Computed values

Zn₃Pt [I4/mmm] was studied in DFT-r2SCAN, where its volume equals 13.9 Å³/atom.

Within PET-MAD-S 1.6 (machine-learned potential), Al-site Tl (TlAl) in AlMgB₄ [P6/mmm] (1 out of 4) is found to have a substitution energy of 5.53 eV.

N-site Ge (GeN) in ZnN₂O₆ [Pa-3] (1 out of 8) was studied in DFT-r2SCAN, where its net spin moment of the cell equals 1 μB and its largest spin moment on one atom equals 0.120 μB.

AuCuRb₂Cl₆ [I4/mmm] was studied in PET-OMat-S (machine-learned potential) (remark: without LO-TO splitting), where its top optical phonon equals 363 cm-1.